PBE0-D3(BJ)/SMD//B3LYP-D4 predicts that the aqueous cleavage of the Si-P bond of Si(OH)3-PH2 (a cluster model of phosphorus-doped silicon) by water (3 further explicit waters, in pure water, associative path) (remark: this method missed its lab check) has a Gibbs energy of the product complex relative to the separated reactants (25 °C) of -62.7 kJ/mol.
LC-ωPBE-D3(BJ)/SMD//B3LYP-D4 predicts that the cleavage of the Ga-O bond in Ga(OH)2(H2O)-OSi(OH)3 (a model cluster for Ga silicate) by aqueous HF (3 further explicit waters, etchant at 1 mol/L, a path on which the metal first binds the new group) (remark: this method missed its lab check; includes the metal's uptake of water; the metal may hold too few waters; forms with a further bridge, which can be much lower, were left out) has a Gibbs energy of the product complex relative to the separated reactants (25 °C) of -14.0 kJ/mol.
ωB97M-V/SMD//B3LYP-D4 predicts that the breaking of the silicon-silicon bond in SiH(SiH3)2-SiH3 (a molecular model of silicon) by the HF2⁻ ion in water (2 further explicit waters, etchant at 1 mol/L, associative path) (remark: this method missed its lab check) has a Gibbs energy of the product complex relative to the separated reactants (25 °C) of -60.1 kJ/mol.
ωB97M-V/C-PCM//B3LYP-D4 gives H3O⁺-mediated Ga–As bond hydrolysis in Ga(OH)2(H2O)–AsH2 (GaAs cluster model) in aqueous solution (1 further explicit water, etchant at 1 mol/L, hydrolysis) (remark: this method missed its lab check; includes the metal's uptake of water; the metal may hold too few waters; with so few waters the separated reactants lie too high, so the etchant seems too reactive) a Gibbs energy of the product complex relative to the separated reactants (25 °C) of -5.1 kJ/mol.